DFT results

[r²SCAN+rVV10] MgCd2Te3 [I-4m2]: mass density = 5.11 g/cm³, energy relative to competing phases = 2 meV atom⁻¹, cohesive energy per atom = 2.68 eV/atom
[r²SCAN] SrSc7Hf16N16 [Fmmm]: shear elastic modulus = 103 GPa, modulus of elasticity in tension = 256 GPa